La2AgAl3 (P63/mmc) | r2SCAN | first-neighbor distance r(Ag–Al) 2.84 Å | La–La nearest-neighbor distance 3.09 Å
Mn2Co (I4/mmm) | r2SCAN | first-neighbor distance r(Mn–Co) 2.51 Å
MgPt4Ga2Al (R-3m) | r2SCAN | first-neighbor distance r(Pt–Al) 2.44 Å | first-neighbor distance r(Pt–Ga) 2.54 Å | first-neighbor distance r(Mg–Pt) 2.81 Å
RhPt2Zn (Cmmm) | r2SCAN | first-neighbor distance r(Pt–Zn) 2.72 Å | first-neighbor distance r(Rh–Pt) 2.72 Å
MgNiAl (Imma) | r2SCAN | first-neighbor distance r(Ni–Al) 2.47 Å | first-neighbor distance r(Mg–Ni) 2.75 Å
Ba2ErPuO6 (C2/m) | r2SCAN | first-neighbor distance r(Pu–O) 2.14 Å | first-neighbor distance r(Er–O) 2.22 Å | first-neighbor distance r(Ba–O) 2.71 Å
TlCu2MoCl8 (P-1) | r²SCAN+U+rVV10 | first-neighbor distance r(Cu–Cl) 2.23 Å | first-neighbor distance r(Mo–Cl) 2.35 Å | first-neighbor distance r(Tl–Cl) 3.17 Å
Tl2NpS2Cl2 (C2/m) | r²SCAN+rVV10 | first-neighbor distance r(Np–S) 2.62 Å | first-neighbor distance r(Np–Cl) 2.63 Å | first-neighbor distance r(Tl–S) 3.26 Å
TmFeO3 (P63cm) | r²SCAN+U | first-neighbor distance r(Fe–O) 1.92 Å | first-neighbor distance r(Tm–O) 2.22 Å
Au3Zn2Sn2 (C2/m) | r2SCAN | first-neighbor distance r(Au–Zn) 2.66 Å | first-neighbor distance r(Au–Sn) 2.82 Å
Sr7Ca3 (C2/m) | r2SCAN | Ca–Ca nearest-neighbor distance 3.93 Å | first-neighbor distance r(Sr–Ca) 4.01 Å | Sr–Sr nearest-neighbor distance 4.06 Å
BaCr2S3 (Cmcm) | r2SCAN | first-neighbor distance r(Cr–S) 2.30 Å | first-neighbor distance r(Ba–S) 3.32 Å
K2MnUTe4 (P2/m) | r²SCAN+rVV10 | first-neighbor distance r(Mn–Te) 2.96 Å | first-neighbor distance r(U–Te) 3.05 Å | first-neighbor distance r(K–Te) 3.43 Å
V6RhCu (Pm-3) | r2SCAN | V–V nearest-neighbor distance 2.35 Å | first-neighbor distance r(V–Cu) 2.63 Å | first-neighbor distance r(V–Rh) 2.64 Å
UHTe2 (R3m) | r²SCAN+rVV10 | first-neighbor distance r(U–H) 2.27 Å | first-neighbor distance r(U–Te) 3.05 Å
LaMgIn2 (Cmcm) | r2SCAN | In–In nearest-neighbor distance 2.92 Å | first-neighbor distance r(Mg–In) 3.02 Å | first-neighbor distance r(La–In) 3.34 Å